DFT results

Mg2Co3AlS8 (R-3m); r2SCAN; ρ 3.52 g/cm³; energy relative to the most stable decomposition products 72 meV atom⁻¹; E_coh per atom 4.12 eV atom⁻¹
CaAg2O4 (I41/a); r²SCAN+rVV10; magnetic moment 0.0 Bohr magnetons per atom
chalcopyrite CdSiAs2 (I-42d); r²SCAN+rVV10; aa component of the lattice thermal conductivity tensor at 300 K (BTE with r2SCAN force constants) 7.70 W/(m K); lattice thermal conductivity along the b axis at 300 K (BTE, r2SCAN) 7.70 W/(m K); κL along c at 300 K (r2SCAN-BTE) 6.88 W/(m K); phonon MFP at 50% of cumulative κL at 300 K from the Boltzmann transport equation with r2SCAN 198.7 nm; average LTC at 300 K excluding isotope scattering, from r2SCAN Boltzmann transport calculations 7.53 W/(m K); 4ph scattering rate Γ_4ph normalised by the total rate for heat-carrying modes at 300 K (BTE with r2SCAN force constants) 15.4 %
Zr3Ti2Ga3 (P63/mcm); r2SCAN; modulus of rigidity 76 GPa; E 188 GPa
TiNb2C2 (C2/c); r²SCAN, quasi-harmonic to first order; αV/3 at 300 K (r2SCAN) 4.67 ppm/°C; r²SCAN mean coefficient of linear thermal expansion (CLTE) between 300 and 1000 K 5.7 ppm/°C; average Grüneisen parameter at 300 K (r2SCAN) 1.17; constant-volume thermal pressure coefficient at 300 K from the r2SCAN functional 2.89 MPa/K
Sc5SeS5 (C2/m); PBEsol; electron-phonon resistivity at 300 K 28 uOhm cm
Bi3Te2S2 (C2/m); r2SCAN; formation energy from the elements -0.2 eV atom⁻¹
CaZrAs2 (R-3m); r²SCAN+rVV10; ρ 5.11 g/cm³; energy relative to the most stable decomposition products -95 meV atom⁻¹; E_coh per atom 5.00 eV atom⁻¹; Fermi-level density of states 0.12 per eV per atom
2H-WSe2; HSE06 with spin-orbit coupling where it matters, at 300 K; m*_DOS,e (HSE06) 1.62 m_e
Y3ZnN (Pm-3m); r2SCAN; modulus of rigidity 66 GPa; E 159 GPa
Fe2TiSi (Fm-3m); mBJ; calculated TB-mBJ direct–fundamental bandgap difference ΔEg 0.05 eV
TiSiO4 (Cmmm); r2SCAN; ρ 4.26 g/cm³; energy relative to the most stable decomposition products 142 meV atom⁻¹; E_coh per atom 6.48 eV atom⁻¹
Pd3Se2 (R32), wavelength: 550, thickness: 10; r²SCAN+rVV10; b* 7; metric chroma (C*) 8; total solar absorptance of a smooth, flat surface 39 %; luminous transmittance in daylight (10 nm film) 30 %; width of the spectral range with hyperbolic behavior 0.00 eV; variation of reflectance R with polarisation at 550 nm 1 points
TbBiSe3 (R3m); r2SCAN; volume 30 Å³ per atom
YZr2N3 (I4/mmm); r2SCAN; r2SCAN plasma frequency 6.29 eV; r2SCAN resistivity of a square wire of width 8 nm at 300 K 32.3 uOhm cm; phonon-limited electrical resistivity at 77 K from the Ziman formula 2.18 uOhm cm; Drude mean free time of electrons at 300 K from the r2SCAN functional 5.5 fs; r2SCAN phonon-limited TCR at 300 K 0.421 % per K; ratio of the largest to the smallest principal resistivity calculated with r2SCAN 1.26
BaY2ZnO5 (Pnma); r²SCAN+rVV10; formation energy from the elements -3.2 eV atom⁻¹